DFT results

* reaction MoOCl4(g) + 5/3 Si3H8(g) → MoSi2(s) + 2 SiCl2(g) + SiO(g) + 20/3 H2(g): rev-vdW-DF2 (remark: this method missed its lab check, putting depositions too far uphill) ΔE_elec of reaction -0.37 eV, reaction free energy ΔG(T = 200 °C, pi = 1 bar for each gas) -4.60 eV, reaction free energy ΔG(T = 300 °C, pi = 1 bar for each gas) -5.39 eV, reaction free energy ΔG(T = 400 °C, pi = 1 bar for each gas) -6.18 eV
* reaction Rh(MeCp)(chd)(g) + 24 H2O(g) → Rh(s) + 12 CO2(g) + 63/2 H2(g), chd: 1,3-cyclohexadiene: r2SCAN+rVV10//rev-vdW-DF2 (remark: this method missed its lab check, putting depositions too far uphill) ΔE_elec of reaction 13.22 eV, reaction free energy ΔG(T = 200 °C, pi = 1 bar for each gas) -1.72 eV, reaction free energy ΔG(T = 300 °C, pi = 1 bar for each gas) -3.68 eV, reaction free energy ΔG(T = 400 °C, pi = 1 bar for each gas) -5.73 eV
* reaction MoF6(g) + (CH3)2NNH2(g) → Mo(s) + 2 HCN(g) + 6 HF(g): rev-vdW-DF2 (remark: this method missed its lab check, putting depositions too far uphill) ΔE_elec of reaction 4.47 eV, reaction free energy ΔG(T = 200 °C, pi = 1 bar for each gas) -0.14 eV, reaction free energy ΔG(T = 300 °C, pi = 1 bar for each gas) -1.01 eV, reaction free energy ΔG(T = 400 °C, pi = 1 bar for each gas) -1.89 eV
* reaction Ru(cod)(CO)3(g) + 2 CH3CH2OH(g) → Ru(s) + 2 CH3CHO(g) + 4 C2H4(g) + 3 CO(g), cod: 1,5-cyclooctadiene: RPBE//rev-vdW-DF2 (remark: this method missed its lab check, putting depositions too far uphill) ΔE_elec of reaction 3.96 eV, reaction free energy ΔG(T = 200 °C, pi = 1 bar for each gas) -1.40 eV, reaction free energy ΔG(T = 300 °C, pi = 1 bar for each gas) -2.39 eV, reaction free energy ΔG(T = 400 °C, pi = 1 bar for each gas) -3.36 eV
* reaction IrCp(CO)2(g) + 5 O2(g) → Ir(s) + 5 CO2(g) + 2 CO(g) + 5/2 H2(g): optB88-vdW//rev-vdW-DF2 (remark: this method missed its lab check, putting depositions too far uphill) ΔE_elec of reaction -19.35 eV, reaction free energy ΔG(T = 200 °C, pi = 1 bar for each gas) -21.70 eV, reaction free energy ΔG(T = 300 °C, pi = 1 bar for each gas) -22.11 eV, reaction free energy ΔG(T = 400 °C, pi = 1 bar for each gas) -22.53 eV
* the reaction 10/3 RhAl(s) + Rh(Me-amd)(CO)2(g) → 2/3 Al2O3(s) + 2 AlN(s) + 13/3 Rh(s) + 15/4 C(s) + 9/4 CH4(g), Me-amd: N,N'-dimethylacetamidinate: rev-vdW-DF2 (remark: this method missed its lab check, putting depositions too far uphill) ΔE_elec of reaction -8.71 eV, reaction free energy ΔG(T = 200 °C, pi = 1 bar for each gas) -8.67 eV, reaction free energy ΔG(T = 300 °C, pi = 1 bar for each gas) -8.63 eV, reaction free energy ΔG(T = 400 °C, pi = 1 bar for each gas) -8.59 eV
* reaction CoSi(s) + SiH4(g) → CoSi2(s) + 2 H2(g): RPBE//rev-vdW-DF2 (remark: not checked against measurements) ΔE_elec of reaction -0.15 eV, reaction free energy ΔG(T = 200 °C, pi = 1 bar for each gas) -0.67 eV, reaction free energy ΔG(T = 300 °C, pi = 1 bar for each gas) -0.77 eV, reaction free energy ΔG(T = 400 °C, pi = 1 bar for each gas) -0.87 eV
* reaction Ni(acac)2(g) + 4 SiH2Cl2(g) → NiSi2(s) + 2 CH3C(O)CHCCH2(g) + 2 SiCl2(g) + H2(g) + 4 HCl(g) + 2 H2O(g), acac: acetylacetonate: rev-vdW-DF2 (remark: this method missed its lab check, putting depositions too far uphill) ΔE_elec of reaction 7.93 eV, reaction free energy ΔG(T = 200 °C, pi = 1 bar for each gas) 3.19 eV, reaction free energy ΔG(T = 300 °C, pi = 1 bar for each gas) 2.27 eV, reaction free energy ΔG(T = 400 °C, pi = 1 bar for each gas) 1.36 eV
* reaction 6 Al(CH3CH(CH2)CH3)3(g) + Ti(N(CH3)2)2Cl2(g) → TiAl2(s) + 2 Al(CH3CH(CH2)CH3)2(N(CH3)2)(g) + 2 Al(CH3CH(CH2)CH3)2Cl(g) + 5 CH3CH(CH3)CH3(g) + 5 CH3C(CH2)CH3(g): RPBE//rev-vdW-DF2 (remark: this method missed its lab check, putting depositions too far uphill) ΔE_elec of reaction -2.53 eV, reaction free energy ΔG(T = 200 °C, pi = 1 bar for each gas) -7.73 eV, reaction free energy ΔG(T = 300 °C, pi = 1 bar for each gas) -8.76 eV, reaction free energy ΔG(T = 400 °C, pi = 1 bar for each gas) -9.77 eV
* reaction Pt(CH3)3Cp(g) + 1/2 Si2H6(g) → PtSi(s) + CpH(g) + 3/2 C2H4(g) + 5/2 H2(g): rev-vdW-DF2 (remark: this method missed its lab check, putting depositions too far uphill) ΔE_elec of reaction -1.37 eV, reaction free energy ΔG(T = 200 °C, pi = 1 bar for each gas) -3.67 eV, reaction free energy ΔG(T = 300 °C, pi = 1 bar for each gas) -4.08 eV, reaction free energy ΔG(T = 400 °C, pi = 1 bar for each gas) -4.49 eV